Computed values

## HfO2: monoclinic HfO2 with 1 Al added, and 1 Hf and 2 O removed, in charge state +1, structure 7a45cc
PBEsol results
energy relative to the initial configuration: -0.24 eV

## LiScAu₂ (Fm3̄m), (331) surface plane
r2SCAN+rVV10 results
surface energy γ: 1.3 J/m^2

## BaTi₂Al₂₀ (Fd3̄m), H interstitial
DFT (r2SCAN) results
H binding energy (one added atom): -0.21 eV
volume occupied by a single inserted H atom: 3.6 Å³
M_tot(host cell + one H atom) − M_tot(host cell): 0.00 μB

## V₃Pt (Pm3̄m)
DFT-PBE results
enthalpy of formation: -0.2 eV atom⁻¹

## YScPd₂ (Fm3̄m), (110) surface plane
DFT-PBE results
work function: 3.3 eV

## BaLa₂O₂F₄ (P4/nmm)
r2SCAN+rVV10 results
ρ_calc: 5.69 g/cc
E_compound − E_competing phases: 17 meV/atom
E_coh: 6.41 eV atom⁻¹

## CsY2CuS4 (Cmcm)
hybrid DFT (HSE06) results
theoretical Eg (direct): 2.03 eV

## Li₂WN₂ (P6₃/mmc)
DFT (r2SCAN) results
enthalpy of formation: -0.8 eV atom⁻¹